First-principles data

a-SiO2 slab with a surface OH concentration of 4.1 per nm², reaction O-H* + (O)2Ta(NMe2)3* → (O)3Ta(NMe2)2* + HNMe2 (later ligand exchange; following O-H* + Ta(NMe2)5 → O-Ta(NMe2)4* + HNMe2 and then O-H* + O-Ta(NMe2)4* → (O)2Ta(NMe2)3* + HNMe2; the grafted Ta is bonded to two O of the surface), 1.45 nm² supercell
functional: transition-state theory on r²SCAN+rVV10
remark: this method missed its lab check on barriers; a higher saddle may lie on the way; one patch of a glass that a learned potential made
log₁₀(k/s⁻¹) for barrier crossing at 100 °C: 6.4
log₁₀(k/s⁻¹) for barrier crossing at 200 °C: 7.8
log₁₀(k/s⁻¹) for barrier crossing at 300 °C: 8.6
log₁₀(k/s⁻¹) for barrier crossing at 400 °C: 9.3